DFT results

[DFT-PBE] rhombohedral HfTiCN [R-3m, #166], neutral C self-interstitial, supercell of 32 atoms: density of electronic states g(E) within roughly 0.4 eV on either side of the Fermi level = 0.310 states/eV per atom
[PW91] AuIn2 [Fm-3m], Ag substituting for Au, 12.5% Ag: density of electronic states g(E) within roughly 0.4 eV on either side of the Fermi level = 0.321 states/eV per atom
[DFT-r2SCAN] trigonal Mo2Nb [P-3m1, #164], Ta atom occupying a Nb lattice site, 25% Ta doping: density of electronic states g(E) within roughly 0.4 eV on either side of the Fermi level = 0.544 states/eV per atom
[DFT (LDA)] MgCu2-type Al2Sr [Fd-3m, #227], neutral vacancy on the Sr sublattice, supercell of 48 atoms (remark: doubtful: the average over energy may be far from the value at the Fermi level itself, and can even change the other way): density of electronic states g(E) within roughly 0.4 eV on either side of the Fermi level = 0.566 states/eV per atom
[DFT-PBEsol] Ti2GeSi3 [P2], As substituting for Ge (site 1 of 2), 1 in 6: density of electronic states g(E) within roughly 0.4 eV on either side of the Fermi level = 0.338 states/eV per atom
[DFT-PBE] hexagonal Rh3W [P6_3/mmc, #194], with +1% equibiaxial strain applied parallel to (0001): density of electronic states g(E) within roughly 0.4 eV on either side of the Fermi level = 0.725 states/eV per atom
[DFT-PBE] trigonal Al2TiHf3C2 [P3m1, #156], W atom occupying a Ti lattice site, 1-in-4 replacement: density of electronic states g(E) within roughly 0.4 eV on either side of the Fermi level = 0.341 states/eV per atom
[PBE+D3(BJ)] orthorhombic ReMo3S8 [Pmm2, #25], Cl atom occupying a S lattice site (site 1 of 4), 1-in-16 replacement: density of electronic states g(E) within roughly 0.4 eV on either side of the Fermi level = 0.162 states/eV per atom
[DFT (LDA)] ZrTiSe2S2 [P3m1]: density of electronic states g(E) within roughly 0.4 eV on either side of the Fermi level = 0.246 states/eV per atom
[DFT-PBEsol] rock-salt LaS, Se atom occupying a S lattice site, 3.7% Se doping: density of electronic states g(E) within roughly 0.4 eV on either side of the Fermi level = 0.498 states/eV per atom
[DFT (LDA)] cubic FeAl3Co4 [Im-3m, #229]: density of electronic states g(E) within roughly 0.4 eV on either side of the Fermi level = 0.636 states/eV per atom, spin polarisation of the electronic states near the Fermi level = 0.01 %, max. atomic spin moment m_s = 2.613 μB
[DFT-PBE] cubic CoTi [Pm-3m, #221] (remark: not the ground state): density of electronic states g(E) within roughly 0.4 eV on either side of the Fermi level = 0.962 states/eV per atom, spin polarisation of the electronic states near the Fermi level = 28.53 %, max. atomic spin moment m_s = 0.951 μB